When the (010) monoclinic Ba₂ErCl₇ surface (#14) (Cl-terminated, with Er beneath, from the bulk band edges) is calculated with r²SCAN+rVV10 (remark: 4f levels left out), the ionization energy is 7.86 eV.
When the (001) monoclinic AgInAl₄Se₈ surface (#5) (AgAlSe₂-terminated, with AlSe beneath, from the bulk band edges) is calculated with r²SCAN+rVV10, the ionization energy is 6.74 eV.
We ran HSE06 on the (001) monoclinic PrY₃S₆ surface (#11) (S-terminated, with YS beneath, from the bulk band edges) (remark: 4f levels left out) and found that its ionization energy is 5.53 eV.
We ran HSE06 on the (01-1) triclinic CuSb₆O₈(SO₄)₂ surface (#2) (O-terminated, with OS beneath, from the bulk band edges) and found that its ionization energy is 7.74 eV.
When the (0001) trigonal AgScP₂S₆ surface (#163) (terminated by 3 S, with P beneath, from the bulk band edges) is calculated with HSE06, the ionization energy is 6.79 eV.
When the (11-1) H-LaBO₃ surface (O-terminated, with O and O beneath, from the bulk band edges) is calculated with r2SCAN, the ionization energy is 6.28 eV.
When the (011) triclinic RuP₂O₇ surface (#2) (terminated by a half layer of O, with P, a half layer of O and 2 O beneath, from the bulk band edges) is calculated with r2SCAN, the ionization energy is 8.14 eV.
When the (11-23) rhombohedral BiCr₃(BO₃)₄ surface (#155) (terminated by 2 O, with a half layer of O, B (out of BO) and 2 Cr beneath, from the bulk band edges) is calculated with HSE06, the ionization energy is 6.89 eV.
We ran HSE06 on the (001) tetragonal RuIn₃ surface (#136) (RuIn-terminated, with In beneath, from the bulk band edges) and found that its ionization energy is 4.44 eV.
We ran HSE06 on the (100) double perovskite Sr₂AlTaO₆ surface (AlTaO₄-terminated, with Sr₂O₂ beneath, from the bulk band edges) and found that its ionization energy is 6.98 eV.
When the (001) triclinic SeS surface (#1) (terminated by a half layer of Se, with S, Se and Se beneath, from the bulk band edges) is calculated with r²SCAN+rVV10, the ionization energy is 5.30 eV.
When the (10-11) surface of CuHPO4 (R-3) (ending in Cu over HO4, from the bulk band edges) is calculated with HSE06, the ionization energy is 8.76 eV.
When the (210) cubic Cs₃SbS₃ surface (#198) (Cs-terminated, with 2 S beneath, from the bulk band edges) is calculated with r²SCAN+rVV10, the ionization energy is 4.09 eV.
We ran r2SCAN on the (001) monoclinic ordered In₀.₇₅Ga₀.₂₅N surface (#8) (terminated by a half layer of In, with N beneath, from the bulk band edges) and found that its ionization energy is 5.02 eV.
We ran HSE06 on the (100) monoclinic C₈H₁₂Li₂N₂O₁₃ surface (#11) (terminated by 2 H, with H₂O₄ beneath, from the bulk band edges) and found that its ionization energy is 8.23 eV.
When the (010) monoclinic Ba₆Si₂O surface (#14) (Ba-terminated, with Ba and Si beneath, from the bulk band edges) is calculated with r2SCAN, the ionization energy is 1.93 eV.